DFT results

| Compound | Space group | Case | Functional | Remark | Total magnetic moment per atom [μB/atom] |
|---|---|---|---|---|---|
| Co2Al5 | R-3m | (11-20) surface plane, film 6.9 angstroms in thickness | GGA-PBEsol | - | 0.3 |
| NpSb | Fm-3m | - | PBEsol+D3(BJ)-ATM | - | 2.0 |
| Cr2PdTe6 | P-31m | sheet, 2 layers | r²SCAN+rVV10 | - | 0.6 |
| CoPt2 | I41/amd | (110) surface plane, film 4.0 angstroms in thickness | r²SCAN | - | 1.0 |
| Mn2Ga2Si | - | film, in (0001) orientation,, approximately 10 Å thick, indexed in the unit cell of the ordered structure | HSEsol | - | 1.2 |
| CmPd3 | Pm-3m | (111) surface plane, film 7.1 angstroms in thickness | DFT-LDA | not the ground state | 1.8 |
| CrMn2Si | Fm-3m | (110) surface plane, film 7.8 angstroms in thickness | GGA-PBEsol | doubtful | 0.3 |
| Cs2IrCl4Br2 | I4/mmm | (100) surface plane, film 11.1 angstroms in thickness | DFT-LDA | - | 0.1 |
| Co8Al | I4/mmm | (101) surface plane, film 9.4 angstroms in thickness | HSE | - | 1.7 |
| Mn2Pt5Zn | - | (100) film, about 8 Å thick ({110} on the underlying cubic axes), with V for the outermost Mn | r²SCAN | - | 0.9 |
| CaMnSb2 | P4/nmm | (101) surface plane, film 4.0 angstroms in thickness | GGA-PBEsol | not the ground state | 0.9 |
| MnS2O6F2 | P-3 | two-dimensional structure, 2-layer stack | HISS | - | 0.5 |
| CdI2-type CoBr2 | - | two-dimensional structure, 4-layer stack | vdW-DF-cx+U+SOC | - | 1.0 |
| beta1-K2UF6 | - | (10-10) surface plane, film 11.3 angstroms in thickness | GGA-PBEsol | - | 0.2 |
| RbFeMo2O8 | P-3 | (10-10) surface, 4.9 Å film | AM05 | not the ground state | 0.2 |
| ScZr2Co | - | (100) film, about 9 Å thick (on the ordered crystal's own axes), with Ir for the outermost Co | r²SCAN | - | 0.0 |